DFT results

According to GGA-PBEsol, AlNi₄ (Imma) has a minimum optical phonon frequency ω_min at the Γ point (imaginary modes negative) of -39.89 cm⁻¹.